Calculated properties

compound	space group	case	theory	remark	result
pristine monoclinic ZrO2(-111)	-	Br atom (bonded to H, and to Zr of the surface) of intact adsorbed HBr, coverage 0.75 × 10¹⁴ cm⁻²	r2SCAN+rVV10	at best metastable, as a reacted form is lower	bond length Br-H 1.42 Å; bond length Br-Zr (to the surface) 3.09 Å; height above the adsorbate-free surface's top heavy atom 1.8 Å
acetic acid (CH3COOH) on pristine GaP(110)	-	0.80 intact molecules per nm²	ωB97M-V//r2SCAN+rVV10	the same calculation in r2SCAN+rVV10 missed its lab check	adsorption energy (negative if bound) -1.19 eV
beta-Ga2O3	C2/m	Cl on O's site next to Zn on Ga's site, charge +1, spin 1/2, on the Ga site with 4 O at a mean 1.84 Å and the O site with 3 Ga at a mean 1.91 Å, about C1 symmetry, nucleus: Cl with 1 Zn at 2.31 Å and 2 Ga at 2.35 to 2.37 Å, part of the defect, 3.18 Å from the atom with the most spin	PBEsol on HSE06 geometries	the isotropic part lacks core polarization; in a test radical the isotropic part was over 25% off the all-electron value	isotropic ³⁵Cl hyperfine coupling a -0.22 MHz; axial ³⁵Cl hyperfine coupling b (A∥ = a + 2b) 1.38 MHz
gaseous BCl2Br	-	name: bromodichloroborane	G0W0@ωB97X-D3(BJ)//ωB97X-D3(BJ)	not checked against measurements	binding energy of occupied level 8 (counted from the highest, with levels of like energy grouped) 24.8 eV; binding energy of occupied level 9 (counted from the highest, with levels of like energy grouped) 25.9 eV; binding energy of occupied level 10 (counted from the highest, with levels of like energy grouped) 27.0 eV
wurtzite AlN	P63mc	vacancy of Al next to a vacancy of N, net spin 0 μB at charge 0 and 1 μB at charge -1	DD-r2SCAN	-	transition level above valence band (0/-1) 2.85 eV; transition level below conduction band (0/-1) 3.80 eV
the gas-phase ion-pair formation e⁻ + La(NH2)(NEtMe)2 → La(NH2)(NEtMe)⁺ + NEtMe⁻ + e⁻	-	-	B2GP-PLYP-D3(BJ)//ωB97X-D3(BJ)	not checked against measurements	thermochemical threshold energy at 0 K 7.59 eV
alpha-aluminium oxide	-	C_{Al}-Ga_{Al} associate, lowest formation energy configuration for each q	hybrid DFT (HSE06)	the supercell may bias an open shell's anisotropy; not checked against measurements	change in formation energy at a hydrostatic volume change of -1.5% (charge +2, Fermi level at the valence band top) 155 meV; change in formation energy at a hydrostatic volume change of +1.5% (charge +2, Fermi level at the valence band top) -162 meV; change in formation energy at -2% biaxial strain in the (001) plane (charge +2, Fermi level at the valence band top) 196 meV; change in formation energy at +2% biaxial strain in the (001) plane (charge +2, Fermi level at the valence band top) 135 meV; change in formation energy at -1% strain under uniaxial stress along [100] in the most favourable orientation (charge +2, Fermi level at the valence band top) 31 meV; change in formation energy at +1% strain under uniaxial stress along [100] in the most favourable orientation (charge +2, Fermi level at the valence band top) 12 meV
Ru6 adsorbed on NH2-terminated α-cristobalite SiO2(101) with 4.9 groups per nm²	-	no reaction with the surface	HSE06+D3(BJ)//r2SCAN+rVV10	the same calculation in r2SCAN+rVV10 missed its lab check; an atom lies within the surface; may include a change of the surface itself; the two forms lie at unlike depths, so it's no preference of shape; the program warned about an electronic state; the flat form may be barely stable, or a saddle; the surface is metastable, as it has a lower form; the flat form isn't level	energy of the heaped or upright form less the flat-lying form -4.23 eV
hydroxylated monoclinic HfO2(-111), with 2.3 terminal OH and 2.3 bridging OH per nm²	-	surface Hf atom (bonded to 6 O, and to N of the adsorbate; 1.5 Å below the adsorbate-free surface's top heavy atom; one of 2 alike) beside intact adsorbed W(NtBu)2(NMe2)2, coverage 0.57 per nm²	r2SCAN+rVV10	at best metastable, as a reacted form is lower	shortest bond length Hf-O 2.02 Å; longest bond length Hf-O 2.28 Å; bond length Hf-N (to the adsorbate) 2.31 Å
wurtzite InN	P63mc	V on In's site, charge +2, no free-carrier scattering, 1e20 defects/cm³, averaged over directions	HSE06 (partly with r2SCAN force constants) + T-matrix and Boltzmann transport	the same calculation in r2SCAN missed its lab check on dopants that give free carriers; the defect's scattering is probably a little low; the change in the bonds probably reaches beyond the atoms calculated; from a small supercell, whose images affect the defect strongly	lattice thermal conductivity at 200 K 93.9 W/(m K); lattice thermal conductivity at 400 K 49.1 W/(m K); lattice thermal conductivity at 600 K 34.1 W/(m K)
cleavage of SiH3CH3* into SiH2CH3* and H* on the (100) face of Co/Si-terminated CoSi predosed with 0.6 iPr-dad per square nanometre	-	1.56 nm² cell, iPr-dad: 1,4-diisopropyl-1,4-diazabutadiene	harmonic transition-state theory on optB88-vdW//rev-vdW-DF2	the same calculation in rev-vdW-DF2 missed its lab check on clean surfaces' barriers	log10 of the backward rate constant in s⁻¹ (300 °C, per site at unit coverages) 7.7; log10 of the reaction probability per collision from the gas (300 °C, if the layer doesn't block it) 0.0
amorphous In-Ga oxide (In:Ga = 1:5)	-	Ga atom (with a share of the trapped electrons; neighbours O at 1.89, 1.90 and 1.93 Å; nearest metal Ga at 2.56 Å; 1.77 Å from the defect) at an O vacancy (charge 0; the missing O was bonded to 3 Ga; nearest metals Ga at 1.5 Å, Ga at 1.8 Å, Ga at 2.4 Å, Ga at 2.9 Å and In at 3.6 Å)	HSE06 on r2SCAN geometries	such values missed their lab check; a learned potential made the glass	quadrupole coupling C_Q of ⁷¹Ga -24.1 MHz; field-gradient asymmetry η 0.57
gallium mononitride	-	Ca_{Ga}-Fe_{Ga} associate, charge +1, spin 5/2, about Cs symmetry, nucleus: Ga with 4 N at 1.94 to 1.97 Å, 3.17 Å from the atom with the most spin, mean of 2 alike	PBEsol on HSE06 geometries	the ground state is unsure; not a gapped ground state in this method; the isotropic part lacks core polarization	isotropic ⁶⁹Ga hyperfine coupling a 9.24 MHz; axial ⁶⁹Ga hyperfine coupling b (A∥ = a + 2b) 1.11 MHz
free-standing (010) slab of polar orthorhombic (Pca21) ZrO2 with 6 cation layers	-	spontaneous polarization along c, 2×1 cell, bare surfaces, 1 Zr replaced by Si per 54 Å² cell, dopants in the outermost cation plane	PBEsol on r2SCAN+rVV10 geometries	the same calculation in r2SCAN+rVV10 missed its lab check	segregation energy from the film's middle (negative if favorable) -0.819 eV per Si
Al(111) (clean surface)	-	ordered monolayer of the phosphonic acid C8H19O3P (R-PO(OH)2 → RPO3* + H2, R = octyl), packing density 4.84 molecules/nm², 1 per supercell	rev-vdW-DF2	this kind of calculation missed its lab check; such tilts were far too large; the molecules pull a cation off the surface, and may etch it	tilt of the tails from the surface normal 35 degrees
amorphous In-Zn-O with In:Zn = 1:5	-	Zn atom (neighbours O at 1.93, 1.95 and 2.02 Å; H at 1.75 Å; nearest metal Zn at 2.67 Å; 1.75 Å from the defect) at an O vacancy with one H 3.3 Å away (charge 0; as H on metal; the missing O was bonded to 4 Zn; the metals nearest to the vacant site are In at 1.8 Å, Zn at 2.0 Å, Zn at 2.1 Å, In at 2.5 Å and Zn at 3.4 Å)	DFT (r2SCAN)	not checked against measurements; a learned potential made the glass; it may ionize in a larger cell; the isotropic part lacks core polarization; this form is never the stable one in HSE06	isotropic ⁶⁷Zn hyperfine coupling -10.6 MHz; principal ⁶⁷Zn hyperfine value (smallest in size) -8.1 MHz; principal ⁶⁷Zn hyperfine value (middle in size) -11.3 MHz; principal ⁶⁷Zn hyperfine value (largest in size) -12.6 MHz
formation of NH2NH* and H* from N2H4* on the Ru(10-15) slab with EtCp preadsorbed at a surface density of 1.8 nm⁻²	-	cell cross-section 1.69 nm^2	r2SCAN+rVV10//rev-vdW-DF2	the same calculation in rev-vdW-DF2 missed its lab check on clean surfaces' barriers; the clean surface's cell may differ in width	energy of the transition state less that on the clean surface, both relative to the gas 0.59 eV
F-43m InP host with boron incorporated at 1.56% of the indium lattice positions (3.1×10²⁰ cm⁻³)	-	neutral dopants in a periodic supercell, lattice constants fixed at the undoped r2SCAN+rVV10 values, without SOC	DFT (r2SCAN)	not checked against measurements	shift of the valence band edge on doping (aligned at the host's cores) -0.001 eV; spectral weight kept by the valence band edge 97 %; share of the valence band edge on B 0.1 %; shift of the conduction band edge on doping (aligned at the host's cores) -0.092 eV; spectral weight kept by the conduction band edge 91 %; share of the conduction band edge on B 1.7 %
molybdenum adatom on the mixed molybdenum–silicon-terminated (103) face of MoSi2 in the C11b structure	-	without surface reconstruction	RPBE	the same calculation in r2SCAN missed its lab check on pure metals' adatoms; its lowest form is Mo on Si's site plus Si adatom; this ideal face wouldn't be stable in equilibrium	migration barrier (along [010]) 0.44 eV; migration barrier counted from the lowest metastable state on its path (along [010]) 0.28 eV
WO2Cl + GeH3Cl abstraction channel of the gas-phase WO2Cl2 + GeH3 reaction	-	-	ωB97X-D3(BJ)	-	W-Cl distance (reacting bond in the first reactant) 2.25 Å; W-Cl Mayer bond order (reacting bond in the first reactant) 1.09; Hirshfeld charge on the W in the first reactant 0.78 e
pre-reactive complex for the protonolysis reaction CuCl + CH3CH2OH → Cu(CH3CH2O) + HCl in the gas phase	-	calculated as a singlet	ωB97X-D3(BJ)	-	Cu-Cl distance (bond that the reaction breaks) 2.09 Å; Cu-Cl Mayer bond order (bond that the reaction breaks) 0.96; H-O distance (bond that the reaction breaks) 0.96 Å; H-O Mayer bond order (bond that the reaction breaks) 0.95; Cu-O distance (bond that the reaction forms) 1.96 Å; Cu-O Mayer bond order (bond that the reaction forms) 0.35
reaction Cu(hfac)(vtms)* → Cu(hfac)* + vtms* on Al-terminated θ-CuAl2(001) precovered with 13.7 H per nm²	-	1.83 nm² cell, hfac: hexafluoroacetylacetonate, vtms: vinyltrimethylsilane, SiC5H12	harmonic transition-state theory on r2SCAN+rVV10//rev-vdW-DF2	the same calculation in rev-vdW-DF2 missed its lab check on clean surfaces' barriers; the barrier may be far too high, as the path may not begin at the reactant's lowest pose; the saddle has no imaginary mode on a rigid slab; the surface itself rearranges; the layer rearranges into a higher form than its reference, and a lower one may exist; may include a further rebuilding of the surface; may be too fast, as any rise to the separated fragments isn't counted; further bonds break past the saddle	log10 of the reaction probability per collision from the gas (300 °C, if the layer doesn't block it) 0.0
Ga3AlP4	P-43m, cubic	As_{i}, ordered alloy, chemical potentials referenced to the elemental phases	hybrid DFT (HSE06)	a lower state may be missing; not checked against measurements	formation energy with Fermi level at valence band top (charge -1) 5.51 eV
gaseous Al(vinyl)Cl	-	name: chloro(vinyl)aluminium	binary-encounter-Bethe (BEB) theory on G0W0 levels//ωB97X-D3(BJ)	not checked against measurements	electron-impact ionization rate coefficient (Maxwellian electrons, kT = 2 eV) 5e-16 m³/s; electron-impact ionization rate coefficient (Maxwellian electrons, kT = 3 eV) 3.5e-15 m³/s; electron-impact ionization rate coefficient (Maxwellian electrons, kT = 5 eV) 2e-14 m³/s; electron-impact ionization rate coefficient (Maxwellian electrons, kT = 10 eV) 9.6e-14 m³/s